First-principles data

Q: What does harmonic transition-state theory on r2SCAN+rVV10//rev-vdW-DF2 give for the decomposition of chemisorbed or physisorbed AlHCl to surface-bound AlCl and H on Al/Ni-terminated NiAl(110) (remark: the same calculation in rev-vdW-DF2 missed its lab check on barriers)?
A: The 200 °C forward rate constant, log10(k/s⁻¹) is 12.8, the 300 °C forward rate constant, log10(k/s⁻¹) is 12.9, the 400 °C forward rate constant, log10(k/s⁻¹) is 12.9 and the log10 k$_b$ (s⁻¹ per site, unit coverages) at 300 °C is 11.0.

Q: What does DFT-HSE06 give for a B interstitial defect in α-aluminium oxide (R-3c, #167) (remark: a lower state may be missing; the host's gap may be too narrow; this method missed its lab check)?
A: The (+3/+1) level relative to the valence band maximum is 5.13 eV and the (+3/+1) level's depth below the conduction band minimum is 2.98 eV.

Q: What does B2GP-PLYP-D3(BJ)//ωB97X-D3(BJ) give for the gas-phase ion-pair formation e⁻ + TMDSO → (CH3)2SiHOSi(CH3)2⁺ + H⁻ + e⁻ (parent molecule: 1,1,3,3-tetramethyldisiloxane) (remark: not checked against measurements)?
A: The 0 K thermochemical limit for the reaction is 9.21 eV.

Task: estimate the ωB97M-V//ωB97X-D3(BJ) result for the reaction NbCl$_5$(OH$_2$)(g) + e⁻ → NbCl$_5$⁺(g) + H$_2$O(g) + 2e⁻ (remark: not checked against measurements).
Answer: 0 K thermochemical limit for the reaction 10.86 eV

Q: What does PBE0-D3(BJ) on r2SCAN+rVV10 geometries give for one N2 molecule in organosilicate glass (SiCOH) with one methyl group to each Si (modelled as Si22C22O33H66) (at one cell's bottleneck, centred 1.94 Å from the nearest atom of the undisturbed glass, closest contact N to H 2.44 Å) (remark: not checked against measurements; the glass is a bond-switching model; what the saddle joins is unconfirmed; a lower path may be missing; the top is approximate, as no saddle converged)?
A: The permeation barrier (highest point on the lowest-barrier path through the glass, relative to the free gas) is 0.25 eV and the overall diffusion barrier along the optimal minimum-energy path (MEP) through the glass, referenced to the lowest-energy site is 0.46 eV.

Q: What does rev-vdW-DF2 give for a 5-atom Au cluster on bare wurtzite ZnO(10-10) (lowest form found, unreacted with the surface) (remark: the same calculation in r2SCAN+rVV10 missed its lab check; a larger cell may hold a lower, longer shape)?
A: The energy per atom to break the cluster up completely into isolated adatoms on the surface is 0.94 eV, the detachment energy of one atom to an isolated adatom is 0.75 eV, the formation energy per metal atom (reference: bulk metal) is 0.95 eV, the per-atom atomisation energy of the adsorbed cluster into gas-phase atoms, leaving the clean slab is 2.42 eV and the fragmentation energy, N → 3 + 2 atoms, both fragments adsorbed is 0.77 eV.

Task: estimate the DFT-r2SCAN result for a Ga atom (bonded to 4 O; 3.66 Å from the defect) at an O vacancy (charge 0; the missing O was bonded to 1 In, 1 Ga and 2 Zn; nearest metals In at 1.6 Å, Zn at 1.8 Å, Ga at 2.3 Å, Zn at 2.8 Å and Ga at 3.4 Å) in amorphous InGaZnO4 (cooled at 270 K/ps) (remark: not checked against measurements; a learned potential made the glass; with the core hole its sign may differ).
Answer: initial-state Ga 1s core-level binding energy shift relative to the Ga average in the defect-free film -0.17 eV and initial-state Ga 1s core-level shift (CLS) from the same atom's binding energy in the pristine structure -0.05 eV

Task: estimate the LAK on r2SCAN geometries result for a Ga atom (bonded to 4 O; 3.33 Å from the defect) at an O vacancy holding one H (charge -1; as H on metal; the missing O was bonded to 3 Ga; nearest metals Ga at 1.8 Å, Ga at 2.2 Å, Ga at 2.4 Å, Ga at 2.8 Å and Zn at 3.2 Å) in amorphous In-Ga-Zn oxide (In:Ga:Zn = 1:4:1) (remark: such values missed their lab check; a learned potential made the glass; it may ionize in a larger cell; metals trap two of the electrons, and in HSE06 such forms are almost never as stable as charge +1).
Answer: ⁷¹Ga C_Q -24.0 MHz